Formula; Symmetry; Case; Method; Remark; Result
molybdenum dioxide (MoO2); Fm-3m; (3 1 1) slab, 8.9 Å thin film; r²SCAN+D3(BJ)-ATM; -; E_surf 2.31 J m⁻²
beta-ditantalum nitride(11-20) surface; -; 5.3 Å thin film; DFT (r2SCAN); -; work function Φ 3.92 eV
CaH2PbO2Br2; Cm; chlorine replacing bromine (site 2 of 2), on 1 of 8 sublattice sites; DFT (r2SCAN); -; "unit cell dimension a 11.46 Å; unit-cell edge length b 3.916 Å; unit-cell edge length c 7.371 Å; average distance from the dopant site to its 2 nearest neighbors 2.744 Å; change in cell volume per atom -0.769 %"
Nb6C3N; R3; neutral niobium-site vacancy (site 1 of 2), supercell size: 40 atoms; DFT-PBEsol; -; density of states within about 0.4 eV of the Fermi energy 0.452 states/eV per atom
Al5CoHf; P4/mmm; neutral antisite cobalt on the aluminum sublattice (12-fold site), supercell size: 28 atoms; hybrid DFT (HSE06); -; density of states within about 0.4 eV of the Fermi energy 0.242 states/eV per atom
Ga2CuAu4Sr(10-10) surface; R-3m; 5.1 Å thin film; DFT-PBEsol; -; E_surf 0.77 J m⁻²
Ni4TaP2; P42/mnm; -; DFT-PBEsol; -; "C33 348.8 GPa; C44 113.2 GPa; Poisson's ratio νH in the Hill approximation 0.328; polycrystalline longitudinal elastic wave velocity vl 6.094 km s⁻¹; vt (polycrystal) 3.081 km s⁻¹; θD^el 456.7 K"
ZrAg3NaS4; P-43m; -; DFT-PBEsol; -; electron effective mass 0.31 m_e
Ga3Sc7N2; Cmmm; neutral gallium-site vacancy (next to 2 Ga and 10 Sc), supercell size: 24 atoms; DFT (r2SCAN); -; density of states within about 0.4 eV of the Fermi energy 0.567 states/eV per atom
K3GeSe3; C2/m; Pb substituting for Ge, 1 in 4; TM; doubtful: it includes the strain energy of another functional's geometry; ΔE_sub 1.04 eV
Ta4CrMo5C4N6; P3m1; far pair; MS2; -; density of states within about 0.4 eV of the Fermi energy 0.263 states/eV per atom
Ni3Co5Si4; Pm; neutral nickel-site vacancy (site 2 of 3), 24-atom simulation cell, with respect to the elemental phases; r²SCAN+rVV10; doubtful: it includes the strain energy of another functional's geometry; defect formation enthalpy ΔHf 1.28 eV
H4Hg2N2BrCl; Pmm2; -; r²SCAN+D3(BJ); -; E_f -0.42 eV per atom
Sc2AsSb; R-3m; Sn substituting for Sb, 1 in 7; mTASK; -; density of states within about 0.4 eV of the Fermi energy 0.167 states/eV per atom
Ga3V2; P-1; -; DFT (r2SCAN); -; "density 7.228 g cm⁻³; average nearest-neighbor distance 2.604 Å; mean separation ⟨d⟩ between gallium and its 12 closest neighbors 2.753 Å"
Ag3SbTe4; C2/m; neutral tellurium-site vacancy (next to 5 Ag and 1 Sb), 24-atom simulation cell, with respect to the elemental phases; r²SCAN+SOC; doubtful: it includes the strain energy of another functional's geometry; defect formation enthalpy ΔHf 0.88 eV